[r2SCAN meta-GGA] alpha-aluminium oxide, O vacancy adjacent to a C atom occupying an O lattice site, net spin 1 μB at charge -1 and 0 μB at charge -2, in a metastable form at charge -1 (remark: this method missed its lab check): (−1/−2) level relative to the valence band maximum = 4.12 eV, (−1/−2) level's depth below the conduction band minimum = 3.03 eV
[GGA-PBEsol] HfO2:(Sc,Mo) in the polar Pca2₁ phase, on 12.5% and 6.25% of cation sites respectively, stress-free, one quasi-random Hf26Sc4Mo2O64 cell, single domain, axis 1 the long one and 3 along the polarization as counted from fluorite (remark: not checked against measurements): elastic constant C11 = 323 GPa, elastic constant C22 = 359 GPa, elastic constant C33 = 366 GPa, elastic constant C23 = 116 GPa, elastic constant C13 = 92 GPa, elastic constant C12 = 119 GPa
[HSE06 ΔSCF] bilayer of a-ZrO2 on top of a-Al2O3, Al atom (bonded to 1 H at 1.64 Å and 4 O at 1.82 to 1.92 Å; bonded to the added H; 2.5 Å into the amorphous Al2O3 from the interface) at interstitial H (charge -1; 3.1 Å into the amorphous Al2O3 from the interface) in a stack (remark: atoms' shifts narrowly missed their lab check; one small model of the interface; includes a wider rearrangement of the stack; the frozen core made Al's shifts 12% off in test molecules): Al 2p chemical shift from the average binding energy in the bulk-like region of the amorphous Al2O3 in the absence of the defect = -0.88 eV
[r2SCAN meta-GGA] a-In–Ga–Zn–O with cation ratio In:Ga:Zn = 5:1:3, Ga atom (bonded to 5 O; 3.05 Å from the defect) at interstitial H (charge -1; as a hydroxyl; nearest metals Zn at 2.5 Å, Zn at 2.8 Å, In at 2.8 Å, In at 2.8 Å and Zn at 2.8 Å) (remark: not checked against measurements; a learned potential made the glass; it may ionize in a larger cell; metals trap two of the electrons, and in HSE06 such forms are almost never as stable as charge +1; includes a lasting rearrangement of the glass; without the cell's charged background, about 0.2 eV higher per unit of positive charge; with the core hole its sign may differ): initial-state gallium 1s core-electron binding energy minus its mean value in the film without defects = 0.14 eV, initial-state Ga 1s core-level shift (CLS) from the same atom's binding energy in the pristine structure = -0.09 eV
[r2SCAN meta-GGA] a-In-Ga-O (cation ratio In:Ga = 1:5), Ga atom (bonded to 4 O; 2.97 Å from the defect) at an O vacancy holding one H (charge +1; as H on metal; the missing O was bonded to 4 Ga; nearest metals Ga at 1.9 Å, Ga at 2.2 Å, Ga at 2.3 Å, Ga at 2.5 Å and Ga at 3.3 Å) (remark: not checked against measurements; a learned potential made the glass; without the cell's charged background, about 0.2 eV higher per unit of positive charge; with the core hole its sign may differ): initial-state gallium 1s core-electron binding energy minus its mean value in the film without defects = 0.49 eV, initial-state Ga 1s core-level shift (CLS) from the same atom's binding energy in the pristine structure = 0.06 eV
[HISS] interstitial O near the interface of amorphous HfO2 on amorphous InGaZn4O7, 0.3 Å into the amorphous HfO2 from interface 2, bonded to 1 O at charge +2, bonded to 1 Hf + 1 In + 1 Zn at charge -2, Fermi level at the VBM of amorphous InGaZn4O7, against O2 molecules (remark: one site in one model; includes a wider rearrangement of the stack; not converged with the cell's size; not checked against measurements): defect formation energy in charge state -1 = 3.67 eV, defect formation energy in charge state -2 = 5.85 eV
[HSE06 on r2SCAN geometries] AlSb (F-43m) with C on 6.25% of the Al sites (1.1×10²¹ cm⁻³), periodic array of neutral dopants, at the undoped r2SCAN+rVV10 lattice, no spin-orbit coupling (remark: not checked against measurements): calculated center of gravity of the minority-spin in-gap impurity band relative to the valence-band maximum = 1.07 eV, calculated minimum energy E_min of the impurity-derived minority-spin gap states (vs. VBM) = 0.61 eV, calculated energy above Ev of the top of the minority-spin impurity band in the band gap = 1.18 eV, electron filling of the in-gap impurity band (minority spin) = 25 %, percentage carbon character of the dopant-induced in-gap band in the minority spin channel = 16 %, in-gap IB weight on the NN atoms of C (minority spin, ↓) = 48 %
[HSE06 hybrid DFT] wurtzite aluminium nitride (P63mc), S atom occupying a N lattice site adjacent to an O atom occupying a N lattice site, charge +1, spin 1/2, about C1 symmetry, nucleus: Al with 4 N at 1.88 to 1.91 Å, 3.25 Å from the atom with the most spin (remark: this charge is never the stable one; the isotropic part lacks core polarization): smallest-magnitude principal value of the ²⁷Al hyperfine tensor = 27.3 MHz, intermediate-magnitude principal component of A(²⁷Al) = 27.4 MHz, largest-magnitude principal component of A(²⁷Al) = 31.8 MHz
[HSE06 hybrid DFT] wurtzite gallium mononitride (P63mc), Pd atom occupying a Ga lattice site, charge -1, spin 1, about Cs symmetry, nucleus: N with 3 Ga at 1.91 Å and 1 Pd at 2.14 Å, 2.14 Å from the atom with the most spin: local p-channel spin population (PAW-sphere projection) = 0.134 electrons
[LAK ΔSCF on r2SCAN geometries] metal-insulator-metal stack (amorphous Al2O3, W(110) electrodes, O excess of 6.2 atoms/nm²), O atom (bonded to 4 Al at 1.83 to 2.09 Å; 4.0 Å from the defect's centre; 3.8 Å into the amorphous Al2O3 from the electrode's outer plane) at an O vacancy (3.8 Å into the amorphous Al2O3 from the electrode's outer plane) in a stack (remark: atoms' shifts narrowly missed their lab check; one small model of the interface; the stack has a lower, rebuilt form; includes a wider rearrangement of the stack; a lower structure may be missing; the shift's zero is unsure by a few tenths of an eV): O 1s core-level shift relative to the mean binding energy 3 to 5.5 Å from the metal in defect-free amorphous Al2O3 = 0.53 eV
[optB88-vdW//rev-vdW-DF2] reaction Al(C2H5)2(acac)* → Al(C2H5)(acac)* + C2H5* on Al/Ru-terminated RuAl(110), acac: acetylacetonate (remark: the same calculation in rev-vdW-DF2 missed its lab check): barrier height from the adsorbed reactant to the transition state = 0.08 eV, transition-state energy relative to the gas-phase reactant = -2.33 eV
[HSE06 + transition-state theory with r2SCAN prefactors] oxygen vacancy (V_O) in amorphous indium titanium oxide with In:Ti = 5:1, mean over sites (remark: a learned potential made the glass; not checked against measurements; leaves out hops that are too fast for the theory, which lowers the mean): lg(k/s⁻¹) of lowest-barrier vacancy hopping at 400 °C in charge state +2 = 8.7
[r2SCAN+rVV10] pristine Co(0001), surface Co atom (bonded to 9 Co, and to Zn of the adsorbate; level with the adsorbate-free surface's top heavy atom; one of 3 alike) beside the adsorbed product of the step ZnEt2 → ZnEt* + Et*, coverage 1.19 per nm² (remark: the product may have lower forms): smallest bond length d(Co–Co) = 2.40 Å, longest Co–Co bond = 2.46 Å, Co(surface)-Zn(adsorbate) bond distance = 2.50 Å
[r2SCAN+rVV10] cluster of 4 platinum atoms on hydroxylated monoclinic HfO2(-111) with 2.3 terminal OH per nm² and 2.3 bridging OH per nm², lowest heaped or upright form: d_min(Pt-Pt) in the cluster = 2.45 Å, min. distance to a surface oxygen atom = 2.06 Å, net atomic charge summed over the cluster, Bader method = -0.27 e, total Hirshfeld spin moment of the cluster = 0.0 μB, E_adh (vs. isolated cluster at its as-adsorbed geometry, positive if bound) = 7.08 eV
[r2SCAN+rVV10] clean m-ZrO2(-111), surface O atom (bonded to 2 Zr, and to Si of the adsorbate; 0.1 Å above the adsorbate-free surface's top heavy atom) beside reacted SiMe3(OMe) (split into C3H9Si (on O) and CH3O (on Zr)), coverage 0.75 per nm² (remark: other products may be lower): shortest O–Zr bond length = 2.16 Å, d_max(O–Zr) = 2.21 Å, O(surface)-Si(adsorbate) bond distance = 1.65 Å
[r2SCAN+rVV10] bare Ir(111) surface, band of the bend of CH bonded to two C and Co (the 2nd highest in wavenumber of 6 such; one mode per cell) at the reacting site after the step CoCp(CO)2 → Co(C5H5)(CO)* + CO*, 1.0 nm² cell (remark: such values missed their lab check in r2SCAN+rVV10; the product may have lower forms): wave number (harmonic) = 1273 cm^-1, harmonic wavenumber after deuteration (H → D) = 999 cm^-1